Calculated properties

We ran hybrid DFT (HSE06) on a threefold-coordinated Ge defect (bonded to three Ge) to which H is added, near the interface of GeO$_{2}$ on (110)-oriented Ge (0.9 Å into the Ge from interface 1) (remark: one site in one model; shallow levels aren't counted; a lower structure may be missing) and found that its stable charge across the gap of Ge is 0.00 e.
We ran DFT (r2SCAN) on H interstitial near the Ge(001) interface with HfO$_{2}$ (1.2 Å into the Ge from interface 2, the lower (001) face of Ge against HfO2, bonded to 1 O at charge +1, bonded to 1 O at charge -1) (remark: one site in one model; shallow levels aren't counted; its depth differs with its charge) and found that its stable charge across the gap of Ge is 1 e.